Calculated properties

Formula & Space group & Method & Result \\
\hline
titanium monoselenide & Pm-3m & WC+SOC & calculated band gap E_g 0.0 eV \\
Cu2 In1 La1 & Fm-3m & DFT-r2SCAN & lowest q = 0 optical phonon frequency ν_opt (minus sign if imaginary) 78.86 cm^-1 \\
hexagonal close-packed molybdenum & - & DFT-PBE & N(E) within ~0.2 eV of E_F 1.324 states/eV per atom \\
Hg1 In1 S1 Se1 & P-6m2 & r2SCAN+D3(BJ) & calculated band gap E_g 0.0 eV \\